r²SCAN+rVV10 with HSE06 band edges gives tetragonal Si3Ge(210) [diamond structure (310)] deposited on cubic Ge(100), coincidence cell 4 a VBM of Si3Ge relative to Ge of -0.336 eV and a CBM of Si3Ge relative to Ge of -0.182 eV.